Simulation summary

Within PET-OMat-S (machine-learned potential), monoclinic Ba2 Ge1 Mg6 Si2 (space group No. 8) is found to have a K_0 of 40 GPa.